With r²SCAN+rVV10, we obtain for an N atom (in C12H29N3Ta; bonded to C and Ta) of the adsorbed product of the step N-H* + Ta(NtBu)(NEt2)3 → N-Ta(NtBu)(NEt2)2* + HNEt2 on β-Si3N4(0001) slab terminated by 6.0 NH2 and 6.0 NH per square nanometer of surface (coverage 0.67 per nm²) (remark: the product may have lower forms) a bond length N-C of 1.45 Å, a bond length N-Ta of 1.80 Å and a height above the adsorbate-free surface's top heavy atom of 2.6 Å.